Computed values

Compound; Symmetry; Theory; Lowest ω_opt(Γ) (< 0 if imaginary) [cm⁻¹]
GeNb3C3Sn; Pmm2; rVV10; 34.71